DFT results

compound	system	method	remark	result
interstitial H near the interface of SiO2 on Si0.75Ge0.25(110) strained to Si	9.5 Å into the Si0.75Ge0.25 from interface 2, bonded to 2 Si at charge +1, bonded to 1 Si at charge -1	HISS	one site in one model; the same calculation in HSE06 missed its lab check	transition level above valence band of Si0.75Ge0.25 (+1/-1) 0.74 eV
B on Si's site with added H near the interface of pseudomorphic Si0.75Ge0.25 on Si(001)	d_int = 7.5 Å (in Si, from interface #1)	TASK	one site in one model; a metastable level in HSE06; the passivant doesn't stay bonded at the defect; the same calculation in HSE06 missed its lab check	transition level above valence band of Si0.75Ge0.25 (-1/-2) 0.35 eV
Au on Si's site with added H near the interface of HfO2/SiO2 on Si0.75Ge0.25(001) strained to Si	3.0 Å into the Si0.75Ge0.25 from interface 1, the upper (001) face of Si0.75Ge0.25 against SiO2	DFT-r2SCAN	one site in one model; one charge is only metastable; not checked against measurements	transition level above valence band of Si0.75Ge0.25 (+1/0) -0.29 eV; transition level above valence band of Si0.75Ge0.25 (-1/-2) 0.63 eV